First-principles data

According to HSE06 ΔSCF on r²SCAN+rVV10 geometries, an N atom (in a molecule with no bond to the surface; bonded to 2 H and N; accepting an H bond from O, donating an H bond to O) of intact adsorbed Me2NNH2 on OH-terminated α-cristobalite SiO<sub>2</sub>(101) bearing 4.9 single Si–OH groups per square nanometer (coverage 0.61 per nm²) (remark: not checked against measurements) has a core-level N 1s binding-energy shift (relative to N bonded to 2 H and N in gaseous Me2NNH2) of 0.86 eV.